One Ne atom in phosphosilicate glass (PSG) with P:Si = 1:8 (Si32P4O74 model) (at one cell's lowest site, centred 3.08 Å from the nearest atom of the undisturbed glass, closest contact Ne to O 3.09 Å, at rest) was studied in r2SCAN+rVV10 (remark: the glass is a bond-switching model), where its Bader atomic charge Q(Ne) equals -0.01 e, its displacement of the most displaced atom of the amorphous host equals 0.01 Å and its strain energy E_strain of the host glass equals 0.00 eV.

Within HSE06, a Ru_Hf center in monoclinic hafnium oxide (P21/c) (charge +1, spin 3/2, about C1 symmetry, nucleus: O with 1 Ru at 1.87 Å and 2 Hf at 2.13 to 2.20 Å, 1.87 Å from the atom with the most spin) is found to have a spin-up minus spin-down p occupation in the atom's PAW sphere of 0.158 electrons.

Within RPBE//rev-vdW-DF2, RuO on Ru(0001) with 23.6 preadsorbed B atoms per nm² (1.02 nm² cell) (remark: the same calculation in rev-vdW-DF2 missed its lab check on clean surfaces; the surface itself rearranges; the layer has a lower arrangement that the search missed; the search may have missed a lower arrangement of the layer) is found to have a formation energy, ΔE_form, using solid Ru, H2O gas and H2 gas as references of -0.71 eV and an adsorption energy penalty vs. the clean surface (positive = weaker binding) of -1.91 eV.

The reaction [S]* + Ta(NtBu)(NMe2)3 → NMe2* + [S]Ta(NtBu)(NMe2)2* (Ta(NtBu)(NMe2)3 = (tert-butylimido)tris(dimethylamido)tantalum) at a full inhibitor layer of butanethiol (bound by BuSH → C4H9* + S* + ½ H2; 2.7 per nm²) on bare tungsten(110) (1.48 nm² cell) was studied in rev-vdW-DF2//r2SCAN+rVV10 (remark: not checked against measurements), where its energy of the adsorbed products relative to the separated reactants equals 0.38 eV.

Within a collision-limit estimate on r2SCAN-D4//PBE0-D3(BJ) with Lindemann falloff, the gas-phase reaction Al(iPr-amd)I2 → AlI2 + iPr-amd (iPr-amd: N,N'-diisopropylacetamidinate) (remark: not checked against measurements) is found to have a log10 of the upper limit to the rate constant in s⁻¹ at 300 °C in 100 Pa of N2 of -23.0.

Within HSE06 + transition-state theory with a kT/h prefactor, a regular Si-O bond near the interface of SiO2 on Si0.75Ge0.25(001) strained to Si (0.6 Å into the Si0.75Ge0.25 from interface 1, total charge 0, reaction: Si-O + H2O → Si-OH + H-O) (remark: one path at one site in one model; not checked against measurements) is found to have a log10(k_f/s⁻¹) with zero-point energy correction at 125 °C of -5.2 and a log10(k_f/s⁻¹) with zero-point energy correction at 400 °C of 2.4.

Within ωB97M-V//ωB97X-D3(BJ), formation of the H⁺ fragment ion from gaseous CH2FCH2F⁺ by neutral loss of CH2FCHF (parent molecule: 1,2-difluoroethane) (remark: not checked against measurements) is found to have an energy change on dissociation at 0 K of 6.38 eV.

A Zn atom (bonded to 4 O; 3.94 Å from the defect) at an O vacancy holding one H (charge -1; as H on metal; the missing O was bonded to 3 In and 1 Zn; nearest metals Zn at 1.8 Å, In at 1.8 Å, In at 2.2 Å, Zn at 2.9 Å and In at 3.2 Å) in amorphous InZnO_x (In/Zn = 2/1) was studied in r2SCAN (remark: not checked against measurements; a learned potential made the glass; it may ionize in a larger cell; metals trap two of the electrons, and in HSE06 such forms are almost never as stable as charge +1; without the cell's charged background, about 0.2 eV higher per unit of positive charge; with the core hole its sign may differ), where its Zn 1s binding energy shift in the initial-state approximation, relative to the Zn mean in the pristine film equals 0.40 eV and its Zn 1s binding energy shift in the initial-state approximation, relative to the same atom without the defect equals 0.07 eV.